First-principles data

WC predicts that CoMgTi4O8 [F-43m, no. 216] has a total magnetic moment per atom of 0.0 μB per atom.
LDA predicts that CsKMoF6 [F-43m, no. 216] (+0.8% uniaxial strain along [111]) has a total magnetic moment per atom of 0.2 μB per atom.
PBEsol predicts that copper cobalt tin selenide (Cu2CoSnSe4) [Fmm2, no. 42] (-1.5% uniaxial strain along [001]) has a total magnetic moment per atom of 0.0 μB per atom.
PBE+U gives K3MnB2O6 [Pnnm, no. 58] a total magnetic moment per atom of 0.3 μB per atom.
revPBE predicts that Ag2MnSi [Fm-3m, no. 225] has a total magnetic moment per atom of 1.1 μB per atom.
LDA predicts that CoPtPdMn [Pmmm] (-1.6% uniaxial strain along [010]) has a total magnetic moment per atom of 0.0 μB per atom.
HSE06 predicts that WNb2VO8 [Pm] has a total magnetic moment per atom of 0.2 μB per atom.
PBE gives BaCo2Bi2O [P4/mmm, no. 123] (-0.75% biaxial strain in the (001) plane) a total magnetic moment per atom of 0.6 μB per atom.
PBEsol gives SmCe [P4/mmm] a total magnetic moment per atom of 3.2 μB per atom.
PBEsol predicts that iron (Fe) [Fm-3m, no. 225] (remark: doubtful) has a total magnetic moment per atom of 0.4 μB per atom. Experimentally, Fe (Im-3m) has a saturation moment per atom of 2.22 μB (ground state).
LAK predicts that CoAg [Cmmm, no. 65] has a total magnetic moment per atom of 0.9 μB per atom.
PBE predicts that MnFe2Ni9 [Cmmm, no. 65] has a total magnetic moment per atom of 1.2 μB per atom.